DFT results

At the DFT-r2SCAN level, Sr2AsCl in R-3m shows a formation energy of -1.97 eV/atom.

According to SevenNet-l3i5+D3(BJ) (machine-learned potential), ZnPb3Te4 in P-43m has a formation energy of -0.16 eV/atom.

At the DFT-PBEsol level, Cu2InScSe3S in P1 shows a formation energy of -0.71 eV/atom.

According to DFT-r2SCAN, B3AlN3As in Pm has a formation energy of -0.60 eV/atom.

At the DFT-HSE06 level, NaPSSe2 in Immm shows a formation energy of -0.49 eV/atom.

At the r2SCAN+rVV10 level, HfW4Se10 in P-3m1 shows a formation energy of -0.52 eV/atom.

At the DFT-PBEsol level, Li4ZnCuAl2 in Cmmm shows a formation energy of -0.10 eV/atom.

At the DFT-PBEsol level, Sr2Ca2Cd2As2SbP in Cm shows a formation energy of -0.93 eV/atom.

According to DFT-HSE06, SrPtZn in P6_3/mmc has a formation energy of -0.75 eV/atom.

According to DFT-r2SCAN, NiPtAl2 in P4/mmm has a formation energy of -0.82 eV/atom.

At the PET-MAD-S 1.6+D3(BJ) (machine-learned potential) level, InGa2Sb3 in C222 shows a formation energy of -0.20 eV/atom.

According to LAK, AcLaTl2Se3S in Pm (remark: doubtful: it includes the strain energy of another functional's geometry) has a formation energy of -1.71 eV/atom.